First-principles data

We ran r²SCAN on an O atom (bonded to 4 In; 3.24 Å from the defect) at an O vacancy (charge 0; the missing O was bonded to 1 In, 1 Ga and 1 Zn; nearest metals Ga at 1.5 Å, Zn at 1.7 Å, In at 2.4 Å, Zn at 3.2 Å and In at 3.7 Å) in amorphous In-Ga-Zn oxide (In:Ga:Zn = 5:1:6) (remark: such values missed their lab check; a learned potential made the glass) and found that its C_Q (e²qQ/h) of ¹⁷O is 3.64 MHz and its electric field gradient asymmetry parameter is 0.08.

We ran LAK on r²SCAN geometries on an O atom (bonded to 2 In, 1 Ga and 1 Zn at 2.02 to 2.22 Å) in amorphous In-Ga-Zn oxide (In:Ga:Zn = 2:1:1) (defect-free, quenched sample 4) (remark: such values missed their lab check; a learned potential made the glass) and found that its C_Q (e²qQ/h) of ¹⁷O is -1.02 MHz.

When an O atom (bonded to 2 Ga and 1 Zn at 1.82 to 2.10 Å) in amorphous InGaZnO4 (defect-free, quenched sample 2) is calculated with r²SCAN (remark: such values missed their lab check; a learned potential made the glass), the C_Q (e²qQ/h) of ¹⁷O is 4.74 MHz and the electric field gradient asymmetry parameter is 0.62.

We ran HSE06 on r²SCAN geometries on an O atom (bonded to 1 In, 2 Ga and 1 Zn; 2.86 Å from the defect) at an O vacancy (charge +2; the missing O was bonded to 2 Ga and 1 Zn; nearest metals Zn at 2.2 Å, Ga at 2.3 Å, Ga at 2.6 Å, Zn at 3.3 Å and Zn at 3.5 Å) in amorphous In-Ga-Zn oxide (In:Ga:Zn = 1:2:1) (remark: such values missed their lab check; a learned potential made the glass) and found that its C_Q (e²qQ/h) of ¹⁷O is -2.37 MHz.

We ran HSE06 on r²SCAN geometries on an O atom (bonded to 3 In and 1 Zn at 2.00 to 2.31 Å) in In-Ga-Zn oxide (amorphous, 5:1:3 metal atomic ratio) (defect-free, melt-quenched sample 2) (remark: such values missed their lab check; a learned potential made the glass) and found that its C_Q (e²qQ/h) of ¹⁷O is -2.30 MHz.

We ran HSE06 on r²SCAN geometries on an O atom (bonded to 2 Ga and 1 Zn at 1.85 to 1.96 Å) in In-Ga-Zn oxide (amorphous, 1:3:6 metal atomic ratio) (defect-free, melt-quenched sample 3) (remark: such values missed their lab check; a learned potential made the glass) and found that its C_Q (e²qQ/h) of ¹⁷O is 5.43 MHz.

When an O atom (bonded to 2 In, 2 Ga and 1 Zn; 3.41 Å from the defect) at interstitial H (charge +1; as a hydroxyl; nearest metals Ga at 2.5 Å, In at 2.5 Å, In at 2.6 Å, Ga at 2.7 Å and In at 2.8 Å) in In-Ga-Zn oxide (amorphous, 4:2:3 metal atomic ratio) is calculated with HSE06 on r²SCAN geometries (remark: such values missed their lab check; a learned potential made the glass), the C_Q (e²qQ/h) of ¹⁷O is -2.79 MHz.

We ran HSE06 on r²SCAN geometries on an O atom (bonded to 1 In, 1 Ga and 1 Zn; 2.84 Å from the defect) at interstitial H (charge -1; as a hydroxyl; nearest metals Zn at 2.3 Å, Zn at 2.3 Å, Ga at 2.5 Å, Ga at 2.8 Å and In at 3.0 Å) in In-Ga-Zn oxide (amorphous, 1:1:2 metal atomic ratio) (remark: such values missed their lab check; a learned potential made the glass; metals trap two of the electrons, and in HSE06 such forms are almost never as stable as charge +1) and found that its C_Q (e²qQ/h) of ¹⁷O is 4.90 MHz.